First-principles data

| Crystal | Space group | Case | Functional | Result |
|---|---|---|---|---|
| NaLiZrF₆ | P312 | in the unit cell of NaLiTiF₆ | DFT (LDA) | harmonic average of the effective mass of holes over crystal directions 1.957 m_e |
| Hf5Ta | P-62m | - | RPA@r²SCAN | ΔEf 0.09 eV/atom |